Computed values

r²SCAN predicts that BiSb (space group Pnma, #62) has a volume of 35.1 Å³ per atom.
r²SCAN+DMFT at 600 K with a fixed double counting, paramagnetic predicts that LuCr2Zn4 (space group I4/mmm) (double counting: fixed, bands: r2scan, kelvin: 600) has a paramagnet's gap by DMFT of 0.0 eV, a paramagnet's largest lasting local moment along one axis by DMFT of 1.72 μB and a largest instantaneous local moment along one axis by DMFT of 2.64 μB.